Q: What does GGA-PBEsol give for Pb2AlNbO6 (Fm-3m) (under uniaxial strain of -1.2% in the [110] direction)?
A: The calculated band gap is 2.43 eV.

Task: estimate the r²SCAN result for LaYAl2O6 (Imm2).
Answer: calculated band gap 4.67 eV

Task: estimate the HSE result for VZr4S6Se4 (P3m1).
Answer: calculated band gap 0.00 eV

Task: estimate the LDA result for C4H4GaI3N2 (P-1) (+0.8% biaxial strain in the (001) plane).
Answer: calculated band gap 2.12 eV

Q: What does HSEsol give for NaLiCa2Cl6 (R3)?
A: The calculated band gap is 6.85 eV.

Task: estimate the N12 result for CaY2Pt3 (P4/mmm).
Answer: calculated band gap 0.00 eV

Task: estimate the r²SCANh result for K2PdCd2Cl8 (C2/m).
Answer: calculated band gap 3.01 eV

Q: What does rSCAN give for CoRh3P4S4 (R3)?
A: The calculated band gap is 1.41 eV.

Q: What does r²SCAN give for V4C2AsSe (P-6m2)?
A: The calculated band gap is 0.00 eV.

Task: estimate the GGA-PBEsol result for GaAlAs2 (P-4m2) (+5.4% shear strain between [100] and [001]).
Answer: calculated band gap 0.80 eV

Task: estimate the PBEsol+DMFT result for MgCu2WN4 (I-42m) (under uniaxial strain of -1.5% in the [100] direction).
Answer: calculated band gap 0.00 eV

Task: estimate the LDA result for CsZn4As3 (P4/mmm).
Answer: calculated band gap 0.00 eV

Task: estimate the HSEsol+SOC result for In3Ag2Co2Sb3 (P3m1) (-3.6% uniaxial strain along [1-100]).
Answer: calculated band gap 0.00 eV

Q: What does r²SCAN give for Si2SO3 (P1) (P1 order with 42% unlike pairs)?
A: The calculated band gap is 5.04 eV.

Q: What does evGW0@r²SCAN give for CuInS2 (copper indium sulfide) (Fdd2) (I-42d configuration)?
A: The calculated band gap is 0.52 eV.
In experiments on CuInS2 (I-42d), the band gap is 1.57 eV.

Q: What does HSE give for Hf2NbMo3 (R-3m) (-2% equibiaxial strain in (0001))?
A: The calculated band gap is 0.00 eV.

Task: estimate the TM result for NiAgPd2In2 (P3m1) (+1% equibiaxial strain in (11-20)).
Answer: calculated band gap 0.00 eV

Q: What does HISS give for Li4H16As3PC4O12 (P1)?
A: The calculated band gap is 7.56 eV.

Task: estimate the revPBE0 result for Cu2HgAl2S5 (P1) (Cm site ordering, fraction of unlike pairs = 68%).
Answer: calculated band gap 2.47 eV

Task: estimate the HSE result for TiWCSi (R3m) (+2.4% biaxial strain parallel to (0001), zero out-of-plane strain).
Answer: calculated band gap 0.00 eV

Q: What does HSE06@PBE give for KAuCl4 (potassium gold(III) chloride) (P21/c) (under uniaxial strain of +1.6% in the [010] direction)?
A: The calculated band gap is 2.78 eV.

Task: estimate the evGW0@r²SCAN result for Cs5AgO2Te (P4/mmm).
Answer: calculated band gap 2.33 eV

Task: estimate the r²SCAN result for Hf2ZrN2 (R3m) (at a pressure of 2.5 GPa).
Answer: calculated band gap 0.00 eV

Q: What does DD-PBE0+SOC give for C4H6I2N2Zn (Cmcm) (at a pressure of 2 GPa)?
A: The calculated band gap is 5.98 eV.

Q: What does MS-B86bl give for Fe3Mo (Pm-3n) (remark: doubtful)?
A: The calculated band gap is 0.00 eV.

Q: What does AM05 give for ScFeGe (I4/mmm) (no spin)?
A: The calculated band gap is 0.00 eV.

Task: estimate the HSE result for ordered InGaSn0.5Ge0.5Se3 (Amm2) (+0.75% equibiaxial strain in (001)).
Answer: calculated band gap 0.00 eV

Q: What does r²SCAN give for CrPt2Cd (P4/mmm) (under uniaxial strain of -1.2% in the [110] direction)?
A: The calculated band gap is 0.00 eV.

Task: estimate the HISS+SOC result for C2H4N2O2 (P21/c).
Answer: calculated band gap 5.49 eV

Q: What does HISS+SOC give for ScTaS4 (P2/m) (+2.4% biaxial strain parallel to (100), zero out-of-plane strain)?
A: The calculated band gap is 1.32 eV.

Q: What does HSE give for LiAlO2 (lithium metaaluminate) (I-42d) (I-4 configuration)?
A: The calculated band gap is 6.96 eV.

Q: What does HSE06+D3 give for CS2 (carbon disulphide) (Pbcn)?
A: The calculated band gap is 4.08 eV.